Calculated properties

Task: estimate the r2SCAN+rVV10 result for hexagonal Ba₂AgAuSb₂ (No. 187).
Answer: shear modulus 30.6 GPa, Young modulus 76.2 GPa, Poisson's ratio ν 0.24, ρ_calc 7.38 g/cm^3, K 46.8 GPa and Ranganathan–Ostoja-Starzewski anisotropy index 0.31

Q: What does DFT (r2SCAN) give for tetragonal YSc₃Mg₂ (No. 123)?
A: The shear modulus is 27.6 GPa, the Young modulus is 69.6 GPa, the Poisson's ratio ν is 0.26, the ρ_calc is 2.98 g/cm^3, the K is 48.7 GPa and the Ranganathan–Ostoja-Starzewski anisotropy index is 3.8.

Task: estimate the r2SCAN+rVV10 result for monoclinic Bi₄SnS₇ (No. 8).
Answer: shear modulus 23.7 GPa, Young modulus 60.4 GPa, Poisson's ratio ν 0.27, ρ_calc 6.48 g/cm^3, K 41.4 GPa and Ranganathan–Ostoja-Starzewski anisotropy index 0.84

Task: estimate the DFT (r2SCAN) result for tetragonal Nb₅Ga₂Sb (No. 140).
Answer: shear modulus 104 GPa, Young modulus 260 GPa, Poisson's ratio ν 0.26, ρ_calc 8.53 g/cm^3, K 178 GPa and Ranganathan–Ostoja-Starzewski anisotropy index 0.05

Q: What does DFT (r2SCAN) give for hexagonal ZrCo₆As₄ (No. 187)?
A: The shear modulus is 80.0 GPa, the Young modulus is 207 GPa, the Poisson's ratio ν is 0.30, the ρ_calc is 8.65 g/cm^3, the K is 169 GPa and the Ranganathan–Ostoja-Starzewski anisotropy index is 0.10.

Q: What does r2SCAN+rVV10 give for monoclinic Ba₆NiPd₂ (No. 12)?
A: The shear modulus is 6.2 GPa, the Young modulus is 16.1 GPa, the Poisson's ratio ν is 0.30, the ρ_calc is 4.63 g/cm^3, the K is 12.6 GPa and the Ranganathan–Ostoja-Starzewski anisotropy index is 1.2.

Q: What does DFT (r2SCAN) give for La6InBi (P4/mmm)?
A: The shear modulus is 21.7 GPa, the Young modulus is 55.2 GPa, the Poisson's ratio ν is 0.27, the ρ_calc is 7.33 g/cm^3, the K is 40.5 GPa and the Ranganathan–Ostoja-Starzewski anisotropy index is 0.54.

Q: What does DFT (r2SCAN) give for Hf4MnSb2 (I4/mcm)?
A: The shear modulus is 54.3 GPa, the Young modulus is 135 GPa, the Poisson's ratio ν is 0.25, the ρ_calc is 10.8 g/cm^3, the K is 88.5 GPa and the Ranganathan–Ostoja-Starzewski anisotropy index is 0.26.